{"formula": "extra O atom at an interstitial site near the SiO2/Si3N4 interface", "case": "depth of 5.5 Å in amorphous SiO2 from interface 1, 2 Si neighbor(s) in charge state 0, 2 Si neighbor(s) in charge state -2", "xc": "TASK", "remark": "one site in one model; the defect moves or rebonds away from this site; not converged with the cell's size; its depth differs with its charge; the same calculation in HSE06 missed its lab check", "E_t − E_v (0/-2), a-Si3N4 [eV]": 1.01}
{"formula": "the aqueous conversion of [Cd(H2PO4)(H2O)5]⁺ (octahedral, singlet, ligand bound by 1 phosphoryl O, protonated at phosphoryl O ×2) to [Cd(H2PO4)(H2O)4]⁺ (octahedral, singlet, ligand bound by 2 phosphoryl O, protonated at phosphoryl O ×2)", "case": "balanced by liquid water; ligand, in any protonation state: phosphate", "xc": "ωB97M-V/SMD//B3LYP-D4 with no outer waters", "remark": "not checked against measurements", "standard Gibbs energy change at 25 °C [kJ/mol]": 7.0}
{"formula": "InGaZnO4 quenched into the amorphous state at 270 K ps⁻¹", "case": "In atom (bonded to 5 O at 2.09 to 2.20 Å), pristine, quenched model 3", "xc": "HSE06 on r2SCAN geometries", "remark": "such values missed their lab check, which had only other elements; a learned potential made the glass; the sign means little, as η is near 1", "indium-115 quadrupolar coupling C_Q [MHz]": 221}
{"formula": "Al(C2H5)2(acac) adsorbed on Al-terminated θ-CuAl2(001)", "case": "acac: acetylacetonate", "xc": "detailed balance with unit sticking on r2SCAN+rVV10//rev-vdW-DF2", "remark": "the same calculation in rev-vdW-DF2 missed its lab check on binding energies", "log10 of the desorption rate constant in s⁻¹ at 200 °C": -1.0, "log10 of the desorption rate constant in s⁻¹ at 300 °C": 2.7, "log10 of the desorption rate constant in s⁻¹ at 400 °C": 5.3}
{"formula": "gaseous PH2(NHtBu)", "case": "name: (tert-butylamino)phosphine", "xc": "r2SCAN-D4//ωB97X-D3(BJ)", "remark": "not checked against measurements", "VIE [eV]": 8.68, "adiabatic ionization energy [eV]": 7.63}
{"formula": "gaseous SnMe3(CH2Ph)⁻", "case": "doublet, anion of: (benzyl)trimethyltin", "xc": "ωB97X-D3(BJ)", "remark": "the ion is at best metastable", "distance from the Sn centre to the nearest ligand C atom [Å]": 2.190, "center-to-ligand d_max(Sn–C) [Å]": 2.427, "minimum C-Sn-C angle [degrees]": 93, "∠(C–Sn–C)_max [degrees]": 161}
{"formula": "amorphous HfO2 with 6.7 OH per nm²", "case": "inhibitor layer of benzotriazole (bound by benzotriazole + OH* → C6H4N3* + H2O), 1.19 nm² cell, 0.8 molecules per nm²", "xc": "r2SCAN+rVV10", "remark": "one patch of a glass that a learned potential made", "average N-Hf bond length to the surface [Å]": 2.32, "average total Bader charge of the largest chemisorbed fragment of a molecule [e]": -0.72, "change in the cell's dipole moment from the uninhibited surface (positive if its positive end points outward) [e Å]": -0.07}
{"formula": "GaCl2(AsH3) → GaCl2 + AsH3 (gas phase)", "xc": "B2GP-PLYP-D3(BJ)//ωB97X-D3(BJ)", "remark": "not checked against measurements", "0 K bond dissociation energy [eV]": 0.41}